| crystal | space group | case | functional | result | measured |
|---|---|---|---|---|---|
| monoclinic cobalt nickel silicide CoNi₂Si₆(100) | C2/m | thickness t = 5.7 Å | MACE-MPA-0 (machine-learned potential) | surface formation energy 1.37 J m-2 | - |
| hexagonal Ca₂Mg₃Ag intermetallic | P6₃/mmc | - | r2SCAN | DOS near EF (about ±0.4 eV) 0.584 states/eV per atom | - |
| tetragonal FeRh₄AuGa₂ intermetallic | P4/mmm | neutral iron-on-gallium antisite defect (next to 4 Fe and 8 Rh), calculated in a cell of 32 atoms | PBEsol | DOS near EF (about ±0.4 eV) 0.818 states/eV per atom; DOS spin polarization near EF 2.06 %; total magnetization of the cell 21.14 Bohr magnetons; maximum spin magnetic moment on a single atom 3.116 Bohr magnetons | - |
| cubic platinum(311) | Fm-3m | thickness t = 5.9 Å | HSE12s | DOS near EF (about ±0.2 eV) 0.653 states/eV per atom | - |
| rhombohedral hafnium zinc nitride Hf₂ZnN | R-3m | - | PBEsol | θD^el 360.8 K | - |
| perovskite neodymium scandate(100) | - | thickness t = 5.7 Å | MACE-MPA-0 (machine-learned potential) | surface formation energy 1.11 J m-2 | - |
| cubic ordered Hf₀.₅Ti₀.₅Ni₂ | F-43m | neutral vacant nickel site, calculated in a cell of 24 atoms | MS0 | DOS near EF (about ±0.4 eV) 0.933 states/eV per atom | - |
| orthorhombic gallium arsenate | C222₁ | - | HSE06 | E_f -1.58 eV per atom | GaAsO4 (P3121): formation enthalpy = -1.739 eV/atom (298 K) |
| rhombohedral indium gallium aluminum antimonide In₄GaAl₃Sb₈ | R3m | lead incorporated on the indium sublattice (site 1 of 2), 1/8 substitution | PBEsol | substitution energy E_sub 0.91 eV | - |
| orthorhombic LaCuGa₃ intermetallic | Fmm2 | - | r2SCAN | bulk elastic modulus 86 GPa | - |
| tetragonal MgLaZnIn₂ intermetallic | I-4m2 | neutral vacant zinc site, calculated in a cell of 25 atoms | HSE06 | DOS near EF (about ±0.4 eV) 0.360 states/eV per atom | - |
| Ni3ZnO7 | R-3 | - | RS-DDH | calculated maximum gap around the Fermi energy 2.353 eV; calculated electronic gap between occupied and empty levels 2.353 eV | - |